[r2SCAN with HSE06 band edges] MoSi2–AlAs(001) interface (remark: this method failed a lab check: a barrier's change between two contacts on one III–V crystal; this method failed a lab check: a barrier's change between two nitrides or other such compounds on Si or Ge): electron barrier = 0.91 eV, hole barrier = 1.08 eV